{"compound": "BaZnSi", "space_group": "P-6m2", "method": "PBEsol", "net magnetic moment μ [μB/atom]": 0.00}
{"compound": "SrCa2BiN", "space_group": "P4/mmm", "method": "r²SCAN", "net magnetic moment μ [μB/atom]": 0.00}
{"compound": "ErBi2O4Br", "space_group": "P4/mmm", "method": "PBE", "remark": "4f moments left out", "net magnetic moment μ [μB/atom]": 0.00}
{"compound": "K2NiCl6", "space_group": "P-3m1", "method": "r2SCAN+rVV10", "net magnetic moment μ [μB/atom]": 0.00}